## hexagonal GeO2, N(O)–N(O) complex, lowest formation energy configuration for each q
r2SCAN meta-GGA results
remark: the pair may not be bound; not checked against measurements
lowest diagonal component of the elastic dipole tensor in its principal axes, for charge state -2 and a Fermi level at the valence band edge (positive if it swells the crystal): -1.9 eV
intermediate principal value of the elastic dipole tensor (positive = expansive) for charge state -2, Fermi level at the VBM: 1.6 eV
largest elastic dipole eigenvalue at charge -2, Fermi energy at the valence-band maximum (positive if the lattice expands): 2.0 eV

## Ag monomer at an A step (square microfacet) on Pd(111)
transition-state theory on r2SCAN+rVV10 with PBEsol's prefactor results
remark: this method missed its lab check on barriers; the slab's magnetism may be an artefact
rate constant k(25 °C) per path for hops along the step's lower edge: 3e+07 s⁻¹
rate constant k(100 °C) per path for hops along the step's lower edge: 3e+08 s⁻¹
rate constant k(250 °C) per path for hops along the step's lower edge: 4.1e+09 s⁻¹
rate constant k(400 °C) per path for hops along the step's lower edge: 1.8e+10 s⁻¹

## reaction Rh(MeCp)(chd)* + O* → Rh(MeCp)* + cyclo[CH(O)CHCH2CH2CHCH]* on Rh(100), chd: 1,3-cyclohexadiene
harmonic transition-state theory on RPBE//rev-vdW-DF2 results
remark: a ligand is bound by another atom than usual; an adsorbate's ring lies on the surface, and has nearly left its metal; the path may rise further; only an estimate, as no saddle converged
300 °C reverse rate constant per site at unit coverages, log10(k/s⁻¹): -3.4

## first transition state in the aqueous cleavage of the Al-N bond of Al(OH)2(H2O)-NHAl(OH)2(H2O) (a cluster model of AlN) by acetic acid, 3 further explicit waters, etchant at 1 mol/L, a path on which the metal first binds the new group; at this point: Al-O forms and H transfer
ωB97M-V/SMD//B3LYP-D4 results
Wiberg bond index of the Al–N bond to the leaving group: 0.41
central Al atomic charge (IAO): 1.45 e
IAO partial charge of the leaving nitrogen atom: -1.04 e
Wiberg bond order of the Al–O bond being formed: 0.30

## a-In–Ga–Zn–O with cation ratio In:Ga:Zn = 4:1:1, O atom (bonded to 4 In; 3.88 Å from the defect) at interstitial H (charge -1; as H on metal; nearest metals In at 1.9 Å, In at 2.0 Å, In at 2.7 Å, In at 2.9 Å and In at 3.5 Å)
HSE06 on r2SCAN geometries results
remark: such values missed their lab check; a learned potential made the glass; usually not the lowest form at this charge; the sign means little, as η is near 1
¹⁷O C_Q: 1.55 MHz

## monoclinic ZrO2, Er(Zr) defect
DD-RSH-CAM results
remark: this method missed its lab check; 4f levels left out
double donor level (2+/1+) above Ev: 1.18 eV
double donor level (2+/1+) below Ec: 5.15 eV
transition level (1+/1-) above Ev: 1.59 eV
transition level (1+/1-) below Ec: 4.74 eV

## Mo(PF3)6(g) + 8/3 SiH3Cl(g) → MoSi2(s) + 2/3 SiCl4(g) + 6 PF3(g) + 4 H2(g)
rev-vdW-DF2 results
remark: this method missed its lab check, putting depositions too far uphill
ΔE_rxn (electronic): 1.15 eV
ΔG_rxn (200 °C, each gas at 1 bar): -4.14 eV
ΔG_rxn (300 °C, each gas at 1 bar): -5.12 eV
ΔG_rxn (400 °C, each gas at 1 bar): -6.10 eV

## SiH2Cl2 on unpassivated Ge(111) (2×2) with adatoms and rest atoms, coverage 0.60 per nm², reacted: split into SiH2Cl (on Ge) and Cl (on Ge), 1 Si-Cl bond opened
HSE06-D3//r2SCAN+rVV10 results
remark: the same calculation in r2SCAN+rVV10 missed its lab check; other products may be lower
reactive adsorption energy from the gas (negative if exothermic): -1.45 eV

## α-AlF3(01-12) at its sixfold site, reaction AlH2* + F* + H2(g) → AlH3* + HF(g) at a top Al atom (originally bonded to 6 F), 1.92 nm² cell
rev-vdW-DF2//r2SCAN+rVV10 results
remark: not checked against measurements
reaction energy of the ligand uptake step: 2.11 eV

## 4H-SiC [P6_3mc], Cl(C)–N(i) complex, 4H polytype, charge -1, spin 1/2, on the hexagonal site of C, about Cs symmetry, nucleus: Si with 4 C at 1.84 to 1.90 Å and 1 Si at 2.51 Å, 2.51 Å from the atom with the most spin, mean of 2 alike
HSE06 hybrid DFT results
site spin magnetisation (Voronoi-cell integration): 0.044 electrons
local s-channel spin population (PAW-sphere projection): 0.003 electrons
p-orbital spin population in the atom's PAW sphere: 0.002 electrons
atomic d spin population ρd (PAW sphere): 0.011 electrons

## amorphous InZnO_x (In/Zn = 1/5), In atom (bonded to 5 O; 2.70 Å from the defect) at interstitial H (charge -1; as a hydroxyl; nearest metals Zn at 2.5 Å, Zn at 2.6 Å, Zn at 2.6 Å, Zn at 2.7 Å and In at 2.7 Å)
HSE06 on r2SCAN geometries results
remark: such values missed their lab check, which had only other elements; a learned potential made the glass; it may ionize in a larger cell; metals trap two of the electrons, and in HSE06 such forms are almost never as stable as charge +1; includes a lasting rearrangement of the glass; the sign means little, as η is near 1
¹¹⁵In nuclear quadrupole coupling constant (C_Q): 325 MHz

## the reaction SiBr3N(CH3)2* → N(CH3)2* + SiBr3* on Si-terminated Mo5Si3(110)
r2SCAN+rVV10//rev-vdW-DF2 results
remark: the same calculation in rev-vdW-DF2 missed its lab check; only an estimate, as no saddle converged; further bonds break past the saddle
energy barrier for the surface reaction from the adsorbed initial state: 0.04 eV
TS energy vs. gas-phase reactant: -0.66 eV

## Hf–O bond cleavage in Hf(OH)3-OHf(OH)3 (a cluster model of HfO2) by H2O2 in aqueous solution with the reagent's O–O bond left intact, 1 M etchant, 3 more waters treated explicitly, bond from the metal to the incoming group forms first
ωB97M-V/SMD//B3LYP-D4 results
remark: this method missed its lab check; the change with temperature is unreliable; the metal has fewer neighbors than in many solids, so may react far more easily than its film; the metal may hold too few waters; ωB97M-V's barriers on metals are below measured ones; forms with a further bridge, which can be much lower, were left out
log10 of the pseudo-first-order Eyring rate constant per bond in s⁻¹ at 80 °C and 1 mol/L etchant: 3.9

## gas-phase reaction WOCl4(PH3) → WOCl4 + PH3
ωB97M-V//PBE0-D3(BJ) results
remark: this method missed its lab check
Gibbs energy change on reaction at 298 K and 1 bar: -1 kJ/mol
Gibbs energy change on reaction at 500 K and 1 bar: -30 kJ/mol
Gibbs energy change on reaction at 700 K and 1 bar: -58 kJ/mol

## monoclinic indium gallium zinc oxide InGaZnO4 [P2/m], F(i)–F(i) complex, ordered cations, spin moment of 0 μB in the 0 charge state and 1 μB in the -1 charge state, with the 0 state in a metastable geometry
HSE06 hybrid DFT results
remark: it has rearranged away from the named sites; one charge is never the lowest (negative U)
acceptor level (0/1-) above Ev: 1.51 eV
acceptor level (0/1-) below Ec: 1.51 eV

## gaseous RhS2, name: rhodium disulfide
G0W0@ωB97X-D3(BJ)//ωB97X-D3(BJ) results
remark: not checked against measurements; a ground state's spin is unsure; a species has a lower, rearranged form
negative of the energy of occupied level 7 relative to vacuum, counted from the highest, degenerate levels grouped: 10.4 eV
negative of the energy of occupied level 8 relative to vacuum, counted from the highest, degenerate levels grouped: 10.9 eV
negative of the energy of occupied level 9 relative to vacuum, counted from the highest, degenerate levels grouped: 11.5 eV
negative of the energy of occupied level 10 relative to vacuum, counted from the highest, degenerate levels grouped: 12.1 eV
negative of the energy of occupied level 11 relative to vacuum, counted from the highest, degenerate levels grouped: 12.2 eV
negative of the energy of occupied level 12 relative to vacuum, counted from the highest, degenerate levels grouped: 12.5 eV

## CaF2 [Fm-3m], La on Ca's site next to O on F's site, charge 0, atom: Ca with 1 O at 2.31 Å and 7 F at 2.36 to 2.42 Å, 2.3 Å from the defect
PBEsol ΔSCF on r2SCAN geometries results
remark: such values missed their lab check, which had only other elements
Ca 2p binding energy shift with respect to the pristine bulk: -0.56 eV

## reaction Al(C2H5)(dmap)* → Al(dmap)* + C2H5* on Al-terminated Ni2Al3(10-11), dmap: 1-dimethylamino-2-propoxide
rev-vdW-DF2 results
remark: this method puts whole depositions too far uphill
energy of reaction with all species adsorbed separately: -0.09 eV

## low-quartz SiO2 (0001) surface capped with F at 9.7 atoms per nm², etch step (*O)SiF3 + H2O(g) → *OH + SiF3(OH)(g) (H2O breaking the last Si-O back bond; once the site has reacted with 1 HF), simulation cell of 1.44 nm²
transition-state theory on HSE06-D3(BJ)//r2SCAN+rVV10 with a CCSD(T) cluster correction results
remark: r2SCAN+rVV10 missed its lab check on barriers
log10 of the reaction rate per free site in s⁻¹ from the gas phase at 1 Torr and 25 °C: -16.2
log10 of the reaction rate per free site in s⁻¹ from the gas phase at 1 Torr and 250 °C: -8.6
log10 of the reaction rate per free site in s⁻¹ from the gas phase at 1 Torr and 600 °C: -4.5
base-10 logarithm of the first-order rate constant in s⁻¹ for reaction of the adsorbed reactant at 25 °C: -10.1
base-10 logarithm of the first-order rate constant in s⁻¹ for reaction of the adsorbed reactant at 250 °C: -1.1

## diamond (C), Be(C)–Sn(C) complex, lowest formation energy configuration for each q
DD-r2SCAN results
defect relaxation volume in charge state +1 at EF = E_VBM: 15.4 Å³
V_rel (q = +1, EF = CBM): 16.3 Å³
minimum dE_f/dε over defect orientations for biaxial tensile strain in the (001) plane, q = +1, EF at the VBM: -836 meV/%
max. slope of formation energy vs. (001) biaxial tensile strain across orientational variants of the defect, q = +1, EF = VBM: -789 meV/%
dE_f/dε for uniaxial stress ∥ [110] (ε > 0 in tension, q = +1, EF = E_VBM, min. over orientations): -552 meV/%
upper limit over orientations of the formation energy vs. tensile strain slope, uniaxial stress along [110], charge +1, Fermi energy at the valence band edge: -276 meV/%

## missing Si atom near the Al2O3/4H-SiC(0001) interface, interface 1: Al2O3 on the (0001) Si-polar face of 4H-SiC, site 3.3 Å into the 4H-SiC, 4 C neighbours
TASK results
remark: one site in one model; the same calculation in HSE06 missed its lab check
ε(-1/-2) − E_VBM, 4H-SiC: 1.86 eV
ε(-2/-3) − E_VBM, 4H-SiC: 2.37 eV
ε(-3/-4) − E_VBM, 4H-SiC: 2.93 eV

## amorphous InGaO_x (In/Ga = 1/2), Ga atom (bonded to 4 O at 1.83 to 1.92 Å), no defects, quench #4
r2SCAN meta-GGA results
remark: such values missed their lab check; a learned potential made the glass
⁷¹Ga quadrupolar coupling constant C_Q: -17.7 MHz
quadrupolar asymmetry: 0.25

## Ni adatom on monolayer MoS2, biaxial tensile strain ε = 3%, single-adatom limit
transition-state theory on rev-vdW-DF2 with r2SCAN+rVV10's prefactor results
remark: the same calculation in r2SCAN+rVV10 missed its lab check on barriers
rate constant k_hop(25 °C) per path, easiest direction: 1.2 s⁻¹
rate constant k_hop(100 °C) per path, easiest direction: 400 s⁻¹
rate constant k_hop(250 °C) per path, easiest direction: 310000 s⁻¹
rate constant k_hop(400 °C) per path, easiest direction: 1.2e+07 s⁻¹

## amorphous GaZnO_x (Ga/Zn = 1/1), O atom (bonded to 2 Ga and 2 Zn; 3.73 Å from the defect) at interstitial H (charge +1; as a hydroxyl; nearest metals Ga at 2.4 Å, Zn at 2.6 Å, Ga at 3.2 Å, Zn at 3.4 Å and Zn at 3.6 Å)
LAK on r2SCAN geometries results
remark: such values missed their lab check; a learned potential made the glass; includes a lasting rearrangement of the glass
¹⁷O C_Q: 3.05 MHz

## aluminum nitride AlN, K(Al) defect, μ_tot(q = 0) = 0 μB, μ_tot(q = -1) = 1 μB
HSE06 hybrid DFT results
remark: the spin is unsure; may be a broken-symmetry spin state; such energies were too low in their lab check
Eem for electron capture at q = 0 (vertical, if radiative): 3.17 eV
vertical electron photoionization energy of the defect in charge state -1: 4.71 eV
photon energy of vertical emission on hole capture at charge -1, if radiative: 0.88 eV
vertical valence-band-to-defect transition energy, initial charge 0: 2.43 eV

## hydroxylated (-111) face of monoclinic-phase HfO2 with singly coordinated OH at 2.3 nm⁻² and bridging OH at 2.3 nm⁻², band of the torsion of OH bonded to Hf (mixed with the Hf-O stretch of OH bonded to Hf; one mode per cell) at the reacting site before the step O-H* + GaEt3 → O-GaEt2* + C2H6, in-plane cell area of 1.3 nm²
r2SCAN+rVV10 results
remark: such values missed their lab check in r2SCAN+rVV10
harmonic frequency: 533 1/cm

## CoSi2 [Fm-3m], fluorite-type structure, in shear on (110) along [001], other stresses relaxed
DFT (PBEsol) results
remark: not checked against measurements; in r2SCAN an instability sets in before the peak
critical engineering shear strain at the stress peak: 33.2 %

## triclinic Ge4SeS3 [P-1], Li(i) defect, ordered alloy, under the most favorable growth conditions for the defect, Δμ_Li = -2.18 eV relative to the elemental phase
r2SCAN+rVV10 with HSE06 band edges + a hydrogenic model with r2SCAN's band mass results
remark: a lower state may be missing; not checked against measurements
E_f(q = 0, EF = E_VBM): 2.16 eV

## SiF3-C2H5 cluster (modelling a low-k film, as deposited or after a plasma) undergoing Si-C bond cleavage by HF2⁻ in water, 3 extra explicit H2O, [etchant] = 1 M, associative pathway
r2SCAN-D4/SMD//B3LYP-D4 results
remark: this method missed its lab check; the change with temperature is unreliable
log10 of the pseudo-first-order Eyring rate constant per bond in s⁻¹ at 80 °C and 1 mol/L etchant: -2.9

## single interstitial Ni atom in a-ZrO2, defect charge +2, ensemble average over cells
PBEsol on r2SCAN geometries results
remark: not checked against measurements; a learned potential made the glass; a lower path may be missing; an electronic state is unsure
ΔE‡ for 10 Å migration from the lowest-energy site: 2.51 eV

## silicon-rich hydrogenated amorphous silicon nitride (SiN:H) with 13% H (modelled as Si52N56H16), one triplet O2 molecule, at one cell's lowest site, centred 2.36 Å from the nearest atom of the undisturbed glass, closest contact O to H 2.46 Å
PBE0-D3(BJ) on r2SCAN+rVV10 geometries results
remark: not checked against measurements; the glass is a bond-switching model; the search can miss sites where the gas takes an electron or reacts
insertion energy (from the gas phase, negative when bound): -0.14 eV

## a-In–Ga–Zn–O with cation ratio In:Ga:Zn = 2:1:3, O atom (bonded to 2 In and 2 Zn at 1.97 to 2.28 Å), no defects, quench #6
r2SCAN meta-GGA results
remark: such values missed their lab check; a learned potential made the glass
¹⁷O C_Q: 2.56 MHz
quadrupolar asymmetry: 0.52